Computed values

MnNi$_{7}$ (Fm-3m, No. 225), at p = 4 GPa
functional: DFT-PBEsol
unit cell dimension a: 6.938 angstrom
D$_{calc}$: 9.266 g/cm3
mean nearest-neighbour distance: 2.453 angstrom
minimum distance from Mn to its nearest neighbors: 2.453 angstrom
maximum first-shell Mn–neighbour separation r$_{max}$: 2.453 angstrom
ΔV/V: -1.740 %